DFT results

HSE06 run on Y2Cu2O5 (C2/m), (100) surface, 11.5 Å film finished: calculated band gap = 0.00 eV
HSE06 run on Al4GaP2As3 (Cm) finished: calculated band gap = 1.99 eV
HSE06 run on NiCaO3(11-20) surface (R-3c, no. 167), film 5.3 angstroms in thickness finished: calculated band gap = 1.29 eV
vdW-DF3-opt1 run on NbMo4Cr (P4/mmm) finished: calculated band gap = 0.00 eV
GAM run on NiPt2W, (100)-oriented film, ~10 Å slab cut parallel to {110} of the tetragonal parent structure, with Pd occupying the outermost Ni sites finished: calculated band gap = 0.00 eV
r2SCAN+D3(BJ) run on La2GeI2 (P-3m1, no. 164), isolated sheet, 2-layer finished: calculated band gap = 0.62 eV
HISS run on BiNa2Rb (Fm-3m, no. 225) finished: calculated band gap = 0.70 eV
HISS run on Bi2In3Ca(100) surface (C2/c, no. 15), film 10.6 angstroms in thickness finished: calculated band gap = 0.00 eV
HSE06 run on OsSc4Cl4 (C2/c, no. 15) finished: calculated band gap = 1.45 eV
HISS run on Zn6AgPd2(10-10) surface (P-62m, no. 189), film 19.2 angstroms in thickness finished: calculated band gap = 0.00 eV
HSE06+D3(BJ) run on MoNbS3Se (P1, no. 1) finished: calculated band gap = 0.00 eV
r2SCAN+D4 run on BiBa2RbO5 (Immm, no. 71) finished: calculated band gap = 2.01 eV
HSEsol run on CsClF6(11-20) surface (R-3, no. 148), film 3.9 angstroms in thickness finished: calculated band gap = 4.08 eV
HSE06 run on ScLa3N2O3 (Cm, no. 8) finished: calculated band gap = 2.72 eV
HSE12s run on Bi3SbSe6(010) surface (P21/m, no. 11), film 8.2 angstroms in thickness finished: calculated band gap = 1.89 eV
HSE06 run on Ga2Ni4Y2Sr (C2/m, no. 12) finished: calculated band gap = 0.00 eV